First-principles data

With DFT (r2SCAN), we obtain for an O atom (neighbours Ga at 1.83 Å (which has 4 O), Ga at 1.92 Å (4 O), Zn at 1.98 Å (4 O); 2.48 Å from the defect) at an O vacancy holding one H (charge +1; as H on metal; the missing O was bonded to 3 Ga; nearest metals Ga at 1.8 Å, Ga at 2.3 Å, Ga at 3.1 Å, Zn at 3.1 Å and Ga at 3.5 Å) in amorphous Ga-Zn oxide (Ga:Zn = 5:1) (remark: not checked against measurements; a learned potential made the glass; without the cell's charged background, about 0.2 eV higher per unit of positive charge; with the core hole its sign may differ) an initial-state O 1s binding energy relative to the average for oxygen in the defect-free film of 0.27 eV and an O 1s BE shift (initial state only, same atom, defective minus pristine) of 0.59 eV.
Calculations on an O atom (of a hydroxyl; neighbours Zn at 2.00 Å (which has 4 O), In at 2.20 Å (5 O), In at 2.22 Å (5 O); H at 1.009 Å; 1.01 Å from the defect) at an O vacancy holding two H (charge +2; as one H on metal and a hydroxyl; the missing O was bonded to 2 In and 2 Zn; nearest metals Zn at 1.9 Å, In at 2.1 Å, Zn at 2.6 Å, In at 3.0 Å and In at 3.6 Å) in amorphous In-Zn oxide (In:Zn = 1:1) with DFT (r2SCAN) (remark: not checked against measurements; a learned potential made the glass; without the cell's charged background, about 0.2 eV higher per unit of positive charge; with the core hole its sign may differ) yield an initial-state O 1s binding energy relative to the average for oxygen in the defect-free film of 0.94 eV and an O 1s BE shift (initial state only, same atom, defective minus pristine) of 1.30 eV.
Calculations on an O atom (bonded to 2 Ga and 1 Zn; 2.91 Å from the defect) at an O vacancy holding one H (charge -1; as H on metal; the missing O was bonded to 2 In and 1 Ga; nearest metals Zn at 1.6 Å, Ga at 1.7 Å, In at 2.3 Å, In at 2.5 Å and In at 3.7 Å) in a-InGaZnO (In:Ga:Zn = 1:2:1) with DFT (r2SCAN) (remark: not checked against measurements; a learned potential made the glass; metals trap two of the electrons, and in HSE06 such forms are almost never as stable as charge +1; without the cell's charged background, about 0.2 eV higher per unit of positive charge; with the core hole its sign may differ) yield an initial-state O 1s binding energy relative to the average for oxygen in the defect-free film of -0.40 eV and an O 1s BE shift (initial state only, same atom, defective minus pristine) of -0.09 eV.
With DFT (r2SCAN), we obtain for an O atom (bonded to 2 In and 1 Zn; 3.11 Å from the defect) at an O vacancy holding one H (charge -1; as H on metal; the missing O was bonded to 4 Zn; nearest metals Zn at 1.7 Å, Zn at 1.7 Å, Zn at 1.9 Å, Zn at 2.3 Å and Zn at 3.2 Å) in amorphous InZnO_x (In/Zn = 1/2) (remark: not checked against measurements; a learned potential made the glass; it may ionize in a larger cell; metals trap two of the electrons, and in HSE06 such forms are almost never as stable as charge +1; without the cell's charged background, about 0.2 eV higher per unit of positive charge; with the core hole its sign may differ) an initial-state O 1s binding energy relative to the average for oxygen in the defect-free film of -0.15 eV and an O 1s BE shift (initial state only, same atom, defective minus pristine) of -0.06 eV.
Calculations on an O atom (bonded to 2 In and 2 Zn; 3.82 Å from the defect) at two interstitial H from a split H2 (charge 0; as one H on metal and a hydroxyl; the metals nearest to either H are In at 1.8 Å, In at 2.6 Å, In at 2.6 Å, In at 2.6 Å and In at 2.7 Å) in amorphous In-Ga-Zn oxide (In:Ga:Zn = 4:1:1) with DFT (r2SCAN) (remark: not checked against measurements; a learned potential made the glass; with the core hole its sign may differ) yield an initial-state O 1s binding energy relative to the average for oxygen in the defect-free film of 0.02 eV and an O 1s BE shift (initial state only, same atom, defective minus pristine) of -0.03 eV.
Calculations on an O atom (bonded to 3 In and 1 Zn; 2.91 Å from the defect) at an O vacancy holding two H (charge 0; as two H on metals; the missing O was bonded to 1 In and 2 Zn; nearest metals Zn at 1.9 Å, In at 2.1 Å, Zn at 2.1 Å, Zn at 2.8 Å and Zn at 3.0 Å) in a-InGaZnO (In:Ga:Zn = 5:1:6) with DFT (r2SCAN) (remark: not checked against measurements; a learned potential made the glass; includes a lasting rearrangement of the glass; with the core hole its sign may differ) yield an initial-state O 1s binding energy relative to the average for oxygen in the defect-free film of 0.12 eV and an O 1s BE shift (initial state only, same atom, defective minus pristine) of 0.03 eV.
Calculations on an O atom (bonded to 4 In; 3.71 Å from the defect) at interstitial H (charge -1; as a hydroxyl; nearest metals Ga at 2.3 Å, In at 2.4 Å, In at 2.5 Å, In at 2.7 Å and In at 2.8 Å) in amorphous InGaO_x (In/Ga = 2/1) with DFT (r2SCAN) (remark: not checked against measurements; a learned potential made the glass; it may ionize in a larger cell; metals trap two of the electrons, and in HSE06 such forms are almost never as stable as charge +1; without the cell's charged background, about 0.2 eV higher per unit of positive charge; with the core hole its sign may differ) yield an initial-state O 1s binding energy relative to the average for oxygen in the defect-free film of -0.02 eV and an O 1s BE shift (initial state only, same atom, defective minus pristine) of 0.25 eV.
With DFT (r2SCAN), we obtain for an O atom (bonded to 3 Ga; 2.75 Å from the defect) at an O vacancy (charge +2; the missing O was bonded to 2 Ga and 1 Zn; nearest metals Ga at 2.3 Å, Ga at 2.5 Å, Ga at 2.6 Å, Zn at 3.1 Å and Ga at 3.4 Å) in amorphous GaZnO_x (Ga/Zn = 2/1) (remark: not checked against measurements; a learned potential made the glass; without the cell's charged background, about 0.2 eV higher per unit of positive charge; with the core hole its sign may differ) an initial-state O 1s binding energy relative to the average for oxygen in the defect-free film of 0.75 eV and an O 1s BE shift (initial state only, same atom, defective minus pristine) of 0.12 eV.